According to rev-vdW-DF2, the reaction CH2CHCHCH* + O* → CH2CHCCH* + OH* on Rh(100) (remark: not checked against measurements) has a ΔrE for separately adsorbed species of -0.37 eV. At the r2SCAN meta-GGA level, an O atom (bonded to 1 In, 1 Ga and 2 Zn; 2.76 Å from the defect) at an O vacancy with one H 2.3 Å away (charge -1; as H on metal; the missing O was bonded to 3 In and 1 Ga; the metals nearest to the vacant site are In at 1.9 Å, In at 1.9 Å, Ga at 2.1 Å, In at 2.6 Å and Ga at 3.6 Å) in amorphous InGaZnO4 (remark: such values missed their lab check; a learned potential made the glass; it may ionize in a larger cell; metals trap two of the electrons, and in HSE06 such forms are almost never as stable as charge +1) shows a C_Q (e²qQ/h) of ¹⁷O of 1.50 MHz and an EFG tensor asymmetry of 0.28. At the ωB97M-V//r2SCAN+rVV10 level, the reaction Ti(CH3COO)* + CH3COOH(g) → Ti(CH3COO)2* + H* (on O) at a top Ti atom (originally bonded to 5 O) on bare TiO2 anatase (101) (surface area of 1.55 nm² per cell) (remark: not checked against measurements; a state may be metastable) shows an energy change on ligand uptake of -1.14 eV. According to r2SCAN on HSE06 geometries, the Mg_{B}–O_{N} center in h-BN (at the measured lattice, charge +1, spin 1/2, about Cs symmetry, nucleus: B with 3 N at 1.42 to 1.45 Å, 1.42 Å from the atom with the most spin, mean of 2 alike) (remark: in a test radical the isotropic part was over 25% off the all-electron value) has a ¹¹B Fermi contact term A_iso of -13.7 MHz and a ¹¹B anisotropic hyperfine constant b (A∥ = a + 2b) of 2.48 MHz. At the binary-encounter-Bethe (BEB) theory on Hartree-Fock orbitals with an ωB97M-V threshold level, gaseous Sb(NH2) (name: amidoantimony) (remark: this method missed its lab check; a ground state's spin is unsure) shows a peak total electron-impact ionisation cross-section of 7.55 Å². According to r2SCAN meta-GGA, a Zn atom (bonded to 4 O; 2.66 Å from the defect) at interstitial H (charge -1; as a hydroxyl; nearest metals Ga at 2.5 Å, Zn at 2.6 Å, Zn at 2.7 Å, Zn at 2.8 Å and Ga at 2.8 Å) in a-Ga-Zn-O (cation ratio Ga:Zn = 1:2) (remark: not checked against measurements; a learned potential made the glass; metals trap two of the electrons, and in HSE06 such forms are almost never as stable as charge +1; without the cell's charged background, about 0.2 eV higher per unit of positive charge; with the core hole its sign may differ) has an initial-state zinc 1s core-electron binding energy minus its mean value in the film without defects of 0.18 eV and a defect-induced initial-state shift in the Zn 1s binding energy of the same atom of 0.54 eV. According to r2SCAN meta-GGA, P diffusion along the coincidence interface of Ru(0001) with N-terminated TiN(111) (coincidence-site match of 16:13 surface cells, θ = 13.9°, TiN strain 0.3%, 0.3%) (remark: this method missed its lab check; an idealized interface) has a migration energy of the P–vacancy pair on Ru sites along [2-1-10] of 1.65 eV, a migration energy of the P–vacancy pair on Ru sites along [01-10] of 1.65 eV, an Em of the P interstitial/interstitialcy along [2-1-10] of 1.85 eV and an Em of the P interstitial/interstitialcy along [01-10] of 1.85 eV. At the LAK on r2SCAN geometries level, wurtzite CdS (P63mc) with Br on 6.25% of the S sites (1.2×10²¹ cm⁻³) (periodic array of neutral dopants, at the undoped r2SCAN+rVV10 lattice, no spin-orbit coupling) (remark: the same calculation in HSE06 missed its lab check) shows a computed bandgap shift of the undoped host with the same number of added electrons and a uniform compensating background of -0.003 eV, an optical band gap widening (undoped host, same electron concentration, jellium background) of 1.518 eV, an optical effective mass of the undoped host with the same number of electrons added in a jellium background of 0.509 m_0 and an unscreened Drude plasma energy with the dopants replaced by jellium at the same free-electron density of 1.84 eV.